## non-crystalline InGaZnO4, O atom (bonded to 1 In, 1 Ga and 1 Zn; 3.44 Å from the defect) at an O vacancy (charge 0; the missing O was bonded to 1 Ga and 2 Zn; nearest metals Zn at 1.8 Å, Zn at 2.4 Å, Ga at 3.5 Å, Zn at 3.6 Å and Zn at 3.6 Å)
HSE06 on r2SCAN geometries results
remark: such values missed their lab check; a learned potential made the glass; it may ionize in a larger cell; includes a lasting rearrangement of the glass
C_Q (e²qQ/h) of ¹⁷O: 5.49 MHz